Simulation summary

| Compound | Space group | Case | Theory | Remark | Result |
|---|---|---|---|---|---|
| Al1 C1 Ti2 | P6_3/mmc | In on the C site | RPBE on r2SCAN geometries | not checked against measurements | solution energy of In relative to bulk In and diamond 7.72 eV |
| ZrC | Fm-3m | Fe on C's site, rich limits set by the pure elements or spontaneous vacancies, ignoring other compounds | optB86b-vdW on r2SCAN geometries | not checked against measurements | solution energy of Fe under Zr-rich conditions, relative to bulk Fe 4.12 eV; solution energy of Fe under C-rich conditions, relative to bulk Fe 5.30 eV |
| Mo3 Si1 | Pm-3n | Zn on the Mo site | RPBE on r2SCAN geometries | not checked against measurements | defect formation energy of dissolved Zn, chemical potentials fixed by bulk Zn and bulk Mo 1.87 eV |
| Nb1 Si2 | P6_222 | Zr on the Nb site | optB86b-vdW on r2SCAN geometries | not checked against measurements | defect formation energy of dissolved Zr, chemical potentials fixed by bulk Zr and bulk Nb 0.02 eV |